V_O + N near the interface of a-Al2O3 on a-InGaZnO4, 0.4 Å deep in a-Al2O3, measured from interface 2 / r2SCAN (remark: one site in one model; includes a wider rearrangement of the stack; an unsure charge correction; the same calculation in HSE06 missed its lab check) / E(+4/+2) − EV, with EV of amorphous InGaZnO4 0.90 eV
oxygen vacancy with 2 incorporated hydrogen atoms near the interface of amorphous SiO2 on amorphous InGaZnO4, 6.4 Å deep in a-InGaZnO4, measured from interface 1 / HSE06 (remark: one site in one model; a metastable level; the passivant doesn't stay bonded at the defect; an unsure charge correction; its depth differs with its charge; this method missed its lab check) / E(+3/+2) − EV, with EV of amorphous InGaZnO4 1.46 eV
oxygen vacancy with 2 incorporated fluorine atoms near the interface of amorphous HfO2 on amorphous InGaZnO4, 0.0 Å deep in a-HfO2, measured from interface 1 / HSE06 (remark: one site in one model; includes a wider rearrangement of the stack; this method missed its lab check) / E(+2/0) − EV, with EV of amorphous InGaZnO4 1.76 eV